Computed values

Crystal, Symmetry, System, Method, Remark, Result
Ru2Co2CuAl5, P4/mmm, -, DFT-PBEsol, -, mean density of states in a window of roughly ±0.4 eV centred on EF 0.466 states/eV per atom
MnFeNi5Ga, Amm2, -, DFT (LDA), doubtful: it includes the strain energy of another functional's geometry, formation energy -0.09 eV per atom
VWGe4, P4/mmm, "(110) surface, 6.9 Å film", DFT-PBEsol, -, electron work function 4.37 eV
Ta3Mo8, C2/m, -, DFT-PBEsol, -, mean density of states in a window of roughly ±0.4 eV centred on EF 0.496 states/eV per atom; Hill shear modulus 116.2 GPa; Hill-averaged Young's modulus 303.9 GPa; Voigt-Reuss-Hill Poisson ratio ν_VRH 0.307; polycrystalline longitudinal sound velocity 5.790 km s⁻¹; transverse wave speed cT in a polycrystalline solid 3.053 km s⁻¹
Y3PtZn2, P-3m1, "neutral interstitial hydrogen, 36 atoms/cell", DFT-PBEsol, -, mean density of states in a window of roughly ±0.4 eV centred on EF 0.611 states/eV per atom
Li3CuCl4(11-20) surface, R3m, 5.7 Å thin film, hybrid DFT (HSE06), -, calculated Eg^dir 4.555 eV
B1 CdO, -, "gadolinium dopant on a cadmium site, 1 of 16 replaced", AM05+U, -, mean density of states in a window of roughly ±0.4 eV centred on EF 0.039 states/eV per atom; degree of spin polarisation around EF 0.27 %; M_tot per cell 7.002 μB; max. atomic spin moment ms 6.857 μB
UCuBi2(1 0 0) surface, P4/nmm, 9.0 Å thin film, DFT (LDA), not the ground state, surface formation energy 1.06 J/m2
TaRuCoAl, F-43m, "gallium dopant on an aluminum site, 1 of 8 replaced", DFT-PBEsol, -, mean density of states in a window of roughly ±0.4 eV centred on EF 0.607 states/eV per atom; degree of spin polarisation around EF 36.73 %; M_tot per cell 7.408 μB; max. atomic spin moment ms 0.782 μB
CuAg2TaSSe3, Cm, -, AM05, doubtful: it includes the strain energy of another functional's geometry, "energy of mixing ΔE_mix (reference states: Ag3TaSSe3 and Cu3TaSSe3, both in space group R3m) -7.783 meV per atom"
TaRu2Fe, Fm-3m, "neutral Ru-on-Ta antisite, 32-atom cell", DFT (r2SCAN), -, mean density of states in a window of roughly ±0.4 eV centred on EF 0.507 states/eV per atom; degree of spin polarisation around EF -26.38 %; M_tot per cell 39.35 μB; max. atomic spin moment ms 3.427 μB
BaAg2HfSe4, I222, -, PET-MAD-S 1.6 (machine-learned potential), -, softest optical mode frequency at q = 0 (negative if unstable) 30.39 cm⁻¹
BaTiPt, P4/nmm, -, DFT-PBEsol, -, V/N 25.1 Å³/atom
MoNi2Si3, Pmc2_1, -, DFT (r2SCAN), -, mean density of states in a window of roughly ±0.4 eV centred on EF 0.249 states/eV per atom
U2AsN2, P-3m1, "silicon dopant on an arsenic site, x_Si = 25%", DFT-PBEsol, -, length of lattice vector a 3.771 Å; c-axis lattice parameter 6.632 Å; ⟨d⟩ from the doped site to its 6 NNs 2.891 Å; atomic volume change ΔΩ/Ω0 -0.461 %
CaZnAs, C2/m, -, PET-OMAD-S (machine-learned potential), -, softest optical mode frequency at q = 0 (negative if unstable) 101.4 cm⁻¹
YZr2Zn9, C2/m, "Sc substituting for Zr, 1 in 6", BLYP, -, mean density of states in a window of roughly ±0.4 eV centred on EF 0.673 states/eV per atom
Pb3S2Se, P21/m, "(010) surface, 4.2 Å film", WC, -, calculated Eg^dir 1.797 eV
ordered Sn0.2Si0.8, I-4m2, "neutral tin-site vacancy, 30-atom host supercell, Sn-rich regime", GAM, doubtful: it includes the strain energy of another functional's geometry, E_form 2.72 eV
Rb2SrZn2Se4, C2/m, -, revTPSS, doubtful: it includes the strain energy of another functional's geometry, formation energy -1.22 eV per atom
Hf3Se(1 1 0) surface, Cmcm, 10.1 Å thin film, r2SCAN+SOC, -, electron work function 3.61 eV
Sn3PtS8, R-3m, "neutral platinum antisite on the sulfur site (next to 3 Sn), vs. pure elements, 24 atoms/cell", HSE06+D3(BJ), doubtful: it includes the strain energy of another functional's geometry, E_form 1.81 eV
cubic UNi2Sn(1 1 0) surface, -, 6.8 Å thin film, DFT (LDA), -, net magnetic moment μ 0.35 μB/atom
Ca3PdAg2, P4/mmm, "neutral silver-site vacancy, vs. pure elements, 24 atoms/cell", hybrid DFT (HSE06), doubtful: it includes the strain energy of another functional's geometry, E_form 0.64 eV
ordered Hg0.2Zn0.8Se0.2Te0.8, Cm, -, hybrid DFT (HSE06), -, length of lattice vector a 22.58 Å; lattice parameter b 4.338 Å; c-axis lattice parameter 6.122 Å; density ρ 6.045 g/cm^3; mean nearest-neighbour (NN) spacing 2.608 Å; β (conventional cell) 105.6 deg
ordered Hf0.8Zr0.2S0.2Se1.8, P3m1, "neutral interstitial hydrogen, 45 atoms/cell", HSE06+D3(BJ), "doubtful: the moment doesn't fit the electron count, so bands are partly filled on this k-mesh", calculated largest spacing between adjacent energy levels near the Fermi level 0.780 eV; calculated energy separation between the highest filled and lowest empty states 0.000 eV; M_tot per cell 0.500 μB; max. atomic spin moment ms 0.135 μB
LiIrPb2O6, R3, "gallium dopant on a lead site (site 2 of 2), 1 of 8 replaced", DFT-PBEsol, -, mean density of states in a window of roughly ±0.4 eV centred on EF 0.393 states/eV per atom
FePt2(1 0 1) surface, I4/mmm, 13.2 Å thin film, rVV10, -, net magnetic moment μ 1.21 μB/atom
Ti2FeCoSb2(11-20) surface, R3m, 8.2 Å thin film, DFT-PBEsol, doubtful: the smearing may have much effect on the result, net magnetic moment μ 0.16 μB/atom
K3OBr(1 0 0) surface, P4/mbm, 14.5 Å thin film, DFT-PBEsol, -, electron affinity χ 0.93 eV
Ga4BAs4Sb, R3m, "neutral boron-site vacancy, 40 atoms/cell", DFT (r2SCAN), -, mean radial displacement of the defect's first coordination shell (positive outward) -0.511 Å; maximum host-atom displacement 0.511 Å
MgIn5Se8, I-4m2, "neutral In vacancy (4-fold site), 28-atom cell, from the pure elements", OFR2, doubtful: it includes the strain energy of another functional's geometry, E_form 1.21 eV